{"formula": "the reaction SiCl2SiCl3* → SiCl3* + SiCl2* on Si-terminated tetragonal MoSi2(112) precovered with 3.2 CH per nm²", "case": "1.24 nm² cell", "xc": "harmonic transition-state theory on optB88-vdW//rev-vdW-DF2", "remark": "the same calculation in rev-vdW-DF2 missed its lab check on clean surfaces' barriers; the surface itself rearranges; the barrier may be too high, as the path starts above the reactants' lowest state", "log10 of the backward rate constant in s⁻¹ (300 °C, per site at unit coverages)": -2.7}
{"formula": "Ta(C₂H₅)Cl₄(a) + H(a) → TaCl₄(a) + C₂H₆(a) on Al₃Ta(110) (Al-terminated)", "xc": "harmonic transition-state theory on rev-vdW-DF2", "remark": "this method missed its lab check on barriers; the program warned about an electronic state", "log10 of the backward rate constant in s⁻¹ (300 °C, per site at unit coverages)": -3.7}
{"formula": "the reaction SiH2OC(CF3)(CHC(CF3)(O))* → SiHOC(CF3)(CHC(CF3)(O))* + H* on Rh(111)", "xc": "harmonic transition-state theory on optB88-vdW//rev-vdW-DF2", "remark": "the same calculation in rev-vdW-DF2 missed its lab check on barriers; no saddle, as the path falls straight to the products; a reactant or product has no intact minimum; further bonds break past the saddle", "log10 of the backward rate constant in s⁻¹ (300 °C, per site at unit coverages)": 8.7}
{"formula": "the reaction CH3C(CH)CH3* → CH3C(C)CH3* + H* on Al/Co-terminated CoAl(110)", "xc": "harmonic transition-state theory on rev-vdW-DF2", "remark": "this method missed its lab check on barriers", "log10 of the backward rate constant in s⁻¹ (300 °C, per site at unit coverages)": 5.4}
{"formula": "I atom transfer from adsorbed AlClI₃ to the Al-terminated Al₃Ti(110) surface, leaving AlClI₂*", "xc": "harmonic transition-state theory on RPBE//rev-vdW-DF2", "remark": "further bonds break past the saddle", "log10 of the backward rate constant in s⁻¹ (300 °C, per site at unit coverages)": 4.1}
{"formula": "CH₃CCH₂* → CH₃CCH* + H* on Mo(110)", "xc": "harmonic transition-state theory on rev-vdW-DF2", "remark": "this method missed its lab check on barriers; no saddle, as the path falls straight to the products", "log10 of the backward rate constant in s⁻¹ (300 °C, per site at unit coverages)": 2.2}
{"formula": "Cl atom transfer from adsorbed Ta(CH₃)₃Cl to the Si-terminated TaSi₂(101̄2) surface, leaving Ta(CH₃)₃*", "xc": "harmonic transition-state theory on r2SCAN+rVV10//rev-vdW-DF2", "remark": "the same calculation in rev-vdW-DF2 missed its lab check on barriers; the surface itself rearranges", "log10 of the backward rate constant in s⁻¹ (300 °C, per site at unit coverages)": 1.6}
{"formula": "cyclo[CH₂CH₂CH₂CH₂CH₂CH₂]_ads → cyclo[CH₂CH₂CH₂CH₂CH₂CH]_ads + H_ads at the nickel (111) surface", "xc": "harmonic transition-state theory on RPBE//rev-vdW-DF2", "log10 of the backward rate constant in s⁻¹ (300 °C, per site at unit coverages)": 10.0, "log10 of the reaction probability per collision from the gas (300 °C)": -14.4}
{"formula": "the reaction AlHCl* → AlCl* + H* on Ru(0001)", "xc": "harmonic transition-state theory on optB88-vdW//rev-vdW-DF2", "remark": "the same calculation in rev-vdW-DF2 missed its lab check on barriers", "log10 of the backward rate constant in s⁻¹ (300 °C, per site at unit coverages)": 12.5}
{"formula": "SiClI₂* → SiI₂* + Cl* on C49 TiSi₂(021) (Si-terminated, a < c < b setting)", "xc": "harmonic transition-state theory on r2SCAN+rVV10//rev-vdW-DF2", "remark": "the same calculation in rev-vdW-DF2 missed its lab check on barriers; an adsorbate has partly split; the barrier may be far too high, as the path may not begin at the reactant's lowest pose", "log10 of the backward rate constant in s⁻¹ (300 °C, per site at unit coverages)": 1.9}
{"formula": "H atom transfer from adsorbed SiHN(CH₃)₂ to the Si-terminated NbSi₂(101̄2) surface, leaving SiN(CH₃)₂*", "xc": "harmonic transition-state theory on r2SCAN+rVV10//rev-vdW-DF2", "remark": "the same calculation in rev-vdW-DF2 missed its lab check on barriers", "log10 of the backward rate constant in s⁻¹ (300 °C, per site at unit coverages)": 8.6}
{"formula": "Al(CH₃)₃Br* dissociation into Al(CH₃)₂Br* and CH₃* on the Al/Sc-terminated Al₃Sc(111) surface", "xc": "harmonic transition-state theory on rev-vdW-DF2", "remark": "this method missed its lab check on barriers; an earlier saddle may be higher", "log10 of the backward rate constant in s⁻¹ (300 °C, per site at unit coverages)": 5.7}
{"formula": "WHCl₅* → WCl₅* + H* on W(110)", "xc": "harmonic transition-state theory on RPBE//rev-vdW-DF2", "remark": "the saddle is mainly another motion than the bond's breaking", "log10 of the backward rate constant in s⁻¹ (300 °C, per site at unit coverages)": 0.6}
{"formula": "Ir(CH₂CHCH₂)₃* dissociation into Ir(CH₂CHCH₂)₂* and CH₂CHCH₂* on the Al/Ir-terminated IrAl(110) surface", "xc": "harmonic transition-state theory on r2SCAN+rVV10//rev-vdW-DF2", "remark": "the same calculation in rev-vdW-DF2 missed its lab check on barriers; a bond is so stretched that an adsorbate may be little more than its pieces; only an estimate, as no saddle converged", "log10 of the backward rate constant in s⁻¹ (300 °C, per site at unit coverages)": -19.6}
{"formula": "the reaction SiIOCH(CH2N(CH3)2)(CH3)* → dmap* + SiI* on Ni-terminated δ-Ni2Si(100) (axes b < a < c)", "case": "dmap: 1-dimethylamino-2-propoxide", "xc": "harmonic transition-state theory on optB88-vdW//rev-vdW-DF2", "remark": "the same calculation in rev-vdW-DF2 missed its lab check on barriers; a bond is so stretched that an adsorbate may be little more than its pieces; further bonds break past the saddle", "log10 of the backward rate constant in s⁻¹ (300 °C, per site at unit coverages)": 6.6}
{"formula": "splitting of Si₃H₈* into SiH₃SiH₂* and SiH₃* on the CoSi₂(111) surface with silicon as the outermost layer", "xc": "harmonic transition-state theory on RPBE//rev-vdW-DF2", "remark": "a bond is so stretched that an adsorbate may be little more than its pieces", "log10 of the backward rate constant in s⁻¹ (300 °C, per site at unit coverages)": -8.0}
{"formula": "C-H bond scission in adsorbed CH to give C* + H* on Ni/Si-terminated NiSi(111)", "xc": "harmonic transition-state theory on optB88-vdW//rev-vdW-DF2", "remark": "the same calculation in rev-vdW-DF2 missed its lab check on barriers; the surface itself rearranges", "log10 of the backward rate constant in s⁻¹ (300 °C, per site at unit coverages)": 1.8}
{"formula": "N₂H₄(a) + O(a) → NH₂NH(a) + OH(a) step on a β-Mo₂N(001) slab with both Mo and N in the terminating layer", "xc": "harmonic transition-state theory on r2SCAN+rVV10//rev-vdW-DF2", "remark": "the same calculation in rev-vdW-DF2 missed its lab check on barriers", "log10 of the backward rate constant in s⁻¹ (300 °C, per site at unit coverages)": 9.8}
{"formula": "decomposition of surface-bound O₃ to surface-bound O₂ and O on Ir(111) already carrying 5.8 O adatoms per nm²", "case": "1.03 nm² cell", "xc": "harmonic transition-state theory on RPBE//rev-vdW-DF2", "remark": "no saddle was found on the path", "log10 of the backward rate constant in s⁻¹ (300 °C, per site at unit coverages)": 0.1, "log10 of the reaction probability per collision from the gas (300 °C, if the layer doesn't block it)": 0.0}
{"formula": "dissociation of adsorbed BN into adsorbed B and N on Si-terminated NiSi₂(111)", "xc": "harmonic transition-state theory on r2SCAN+rVV10//rev-vdW-DF2", "remark": "the same calculation in rev-vdW-DF2 missed its lab check on barriers; the surface itself rearranges; a lower minimum than the products' lies just after the saddle", "log10 of the backward rate constant in s⁻¹ (300 °C, per site at unit coverages)": 13.0}
{"formula": "SiH₃OC(CH₃)(CHC(CH₃)(O))* → acac* + SiH₃* on the Si-terminated PtSi(011) surface (b < a < c)", "case": "acac: acetylacetonate", "xc": "harmonic transition-state theory on RPBE//rev-vdW-DF2", "remark": "the saddle is mainly another motion than the bond's breaking", "log10 of the backward rate constant in s⁻¹ (300 °C, per site at unit coverages)": -1.4, "log10 of the reaction probability per collision from the gas (300 °C)": -5.0}
{"formula": "splitting of surface-bound HCl into adsorbed chlorine and hydrogen atoms on N/Ti-terminated TiN(100)", "xc": "harmonic transition-state theory on RPBE//rev-vdW-DF2", "remark": "no saddle, as the path falls straight to the products; a reactant or product has no intact minimum", "log10 of the backward rate constant in s⁻¹ (300 °C, per site at unit coverages)": 3.2}
{"formula": "surface reaction CH₃CH(CH₃)CH₃_ads → CH₃C(CH₃)CH₃_ads + H_ads on HfN(100), Hf/N termination", "xc": "harmonic transition-state theory on RPBE//rev-vdW-DF2", "remark": "the program warned about an electronic state", "log10 of the backward rate constant in s⁻¹ (300 °C, per site at unit coverages)": -2.4, "log10 of the reaction probability per collision from the gas (300 °C)": -20.2}
{"formula": "the reaction Al(CH3CH(CH2)CH3)2(iPr-amd)* → Al(CH3CH(CH2)CH3)(iPr-amd)* + CH3CH(CH2)CH3* on Al-terminated θ-CuAl2(001)", "case": "iPr-amd: N,N'-diisopropylacetamidinate", "xc": "harmonic transition-state theory on RPBE//rev-vdW-DF2", "log10 of the backward rate constant in s⁻¹ (300 °C, per site at unit coverages)": 4.3, "log10 of the reaction probability per collision from the gas (300 °C)": -22.6}